[HSE03] ScCo2Hf (Fm-3m): lowest optical phonon at the zone centre (negative if imaginary) = 169.8 cm⁻¹
[GGA-PBEsol] tetragonal Y4ZnSi3 (P4/mmm): lowest optical phonon at the zone centre (negative if imaginary) = 74.80 cm⁻¹
[SevenNet-l3i5 (machine-learned potential)] Pb2Zn3CdO6 (C2): lowest optical phonon at the zone centre (negative if imaginary) = -163.0 cm⁻¹
[GGA-PBEsol] tetragonal InY2AlN4 (I-4): lowest optical phonon at the zone centre (negative if imaginary) = 148.2 cm⁻¹, mean electronic relative permittivity = 6.590, long-wavelength refractive index (mean over directions) = 2.567
[MACE-MPA-0 (machine-learned potential)] tetragonal YFe2Ga2C (P4/mmm): lowest optical phonon at the zone centre (negative if imaginary) = 84.72 cm⁻¹
[HSE] monoclinic RuAl7 (P2/m): lowest optical phonon at the zone centre (negative if imaginary) = 99.72 cm⁻¹
[HSE] rutile titania (P4_2/mnm): lowest optical phonon at the zone centre (negative if imaginary) = 76.30 cm⁻¹
[GGA-PBEsol] tetragonal MoWSe6 (P4/n) (remark: doubtful: it relaxed to a cell whose proportions differ from the given one's by over 8%): lowest optical phonon at the zone centre (negative if imaginary) = -29.57 cm⁻¹
[GGA-PBEsol] tetragonal In2GaAl2Sb5 (I-4m2): lowest optical phonon at the zone centre (negative if imaginary) = 35.78 cm⁻¹, mean lattice thermal conductivity at 300 K = 10.49 W/(m K), lattice thermal conductivity across the c axis at 300 K = 12.27 W/(m K), mean lattice thermal conductivity at 300 K with a single isotope of each element = 10.56 W/(m K)
[r²SCAN] tetragonal Sc2Co (I4/mcm): lowest optical phonon at the zone centre (negative if imaginary) = 102.9 cm⁻¹
[SevenNet-0 (machine-learned potential)] monoclinic Al5P2As3 (C2): lowest optical phonon at the zone centre (negative if imaginary) = 120.1 cm⁻¹
[GGA-PBEsol] trigonal Ta2TiSi2C5 (P3m1), under biaxial strain of -4.5% in the (11-20) plane: lowest optical phonon at the zone centre (negative if imaginary) = 47.18 cm⁻¹